With PBEsol, we obtain for Be2Co4GaGe [R-3m] a formation energy of -0.36 eV atom⁻¹.
With PBE+D3(BJ), we obtain for Sb4S3Te3 [Cm] a formation energy of -0.24 eV atom⁻¹.
With r2SCAN, we obtain for SnGeSi4O12 [C2] a formation energy of -2.57 eV atom⁻¹.
Calculations on CuAg3In4S8 [Pm] with SevenNet-0+D3(BJ) (machine-learned potential) yield a formation energy of -0.45 eV atom⁻¹.
With r2SCAN, we obtain for Ir2PdNiSi2Ge2 [Pm] (remark: doubtful: it includes the strain energy of another functional's geometry) a formation energy of -0.45 eV atom⁻¹.
With r2SCAN, we obtain for MgZnSi2As4 [I-4] (remark: doubtful: it includes the strain energy of another functional's geometry) a formation energy of -0.34 eV atom⁻¹.
With PBEsol, we obtain for Fe2CoNi3O8 [R-3m] (remark: doubtful) a formation energy of -1.05 eV atom⁻¹.
Calculations on TiGeO4 [Cmmm] with LAK (remark: doubtful: it includes the strain energy of another functional's geometry) yield a formation energy of -2.62 eV atom⁻¹.
With PBEsol+D3, we obtain for Ca6SnGeO2 [Fm-3m] a formation energy of -1.70 eV atom⁻¹.
With PBEsol, we obtain for CoCuAl2 [P4/mmm] a formation energy of -0.42 eV atom⁻¹.
Calculations on Bi2Sb2STeSe4 [Cm] with PBE+D3(BJ) yield a formation energy of -0.31 eV atom⁻¹.
Calculations on TiSnO4 [Cmmm] with rev-vdW-DF2 (remark: doubtful: it includes the strain energy of another functional's geometry) yield a formation energy of -2.53 eV atom⁻¹.
Calculations on Sc3InN4 [C2/m] with PET-OMat-S (machine-learned potential) yield a formation energy of -1.39 eV atom⁻¹.
With PBEsol, we obtain for β-quartz GeO2 [P6222] a formation energy of -1.55 eV atom⁻¹. In the lab, GeO2 (phase not stated) shows a formation enthalpy of -538 kJ/mol (298 K).
With LDA, we obtain for Ga2B3N2P3 [Cm] a formation energy of -0.31 eV atom⁻¹.
With LDA, we obtain for MoSeTe [R3m] a formation energy of -0.42 eV atom⁻¹.
With optB88-vdW, we obtain for HfTaSi [Pnma] (remark: doubtful: it includes the strain energy of another functional's geometry) a formation energy of -0.63 eV atom⁻¹.
Calculations on CaFeCoP2 [I-4m2] with PBE+D2 (remark: doubtful: it includes the strain energy of another functional's geometry) yield a formation energy of -0.93 eV atom⁻¹.
With PBE, we obtain for Ca2OsH6 [Fm-3m] a formation energy of -0.60 eV atom⁻¹.
With PBE+D3(BJ), we obtain for TiSnS2Se2 [P2/m] a formation energy of -0.80 eV atom⁻¹.
Calculations on Ta3Hf3Ti2Si8 [Pmm2] with PET-OMat-S (machine-learned potential) yield a formation energy of -0.39 eV atom⁻¹.
With PBE+D3(BJ), we obtain for AlGa3P4 [P-43m] a formation energy of -0.45 eV atom⁻¹.
Calculations on HfSnSe3Te [P3m1] with LDA yield a formation energy of -0.71 eV atom⁻¹.
With SCAN, we obtain for a free-standing 2D crystal of BiSbSe2Te [R3m] (thickness 1 layer) (remark: doubtful: it includes the strain energy of another functional's geometry) a formation energy of -0.17 eV atom⁻¹.
Calculations on PtPdSi2 [P21/m] with LDA yield a formation energy of -0.70 eV atom⁻¹.
With r2SCAN, we obtain for Sr7CaIn2Bi2 [Fmm2] a formation energy of -0.63 eV atom⁻¹.
With MACE-MPA-0 (machine-learned potential), we obtain for Sn3Ge3Se2STe3 [Cm] a formation energy of -0.26 eV atom⁻¹.
With optB88-vdW, we obtain for Y2ScAl2In3N8 [Cmm2] (remark: doubtful: it includes the strain energy of another functional's geometry) a formation energy of -0.91 eV atom⁻¹.
Calculations on PtIr2Au3 [P4mm] with PET-MAD-S 1.6 (machine-learned potential) yield a formation energy of 0.09 eV atom⁻¹.
Calculations on CoAl3 [R-3m] with PET-OMat-S (machine-learned potential) yield a formation energy of -0.17 eV atom⁻¹. When CoAl3 (phase not stated) is measured, the formation enthalpy is -36.4 kcal/mol (298 K).
With PBEsol, we obtain for ZnIn2Te4 [I-42m] a formation energy of -0.32 eV atom⁻¹.
Calculations on orthorhombic tridymite (SiO2) [C2221] with TPSS (remark: doubtful: it includes the strain energy of another functional's geometry) yield a formation energy of -2.89 eV atom⁻¹. Experiment gives SiO2 (alpha quartz, P3121) a formation enthalpy of -910.94 kJ/mol.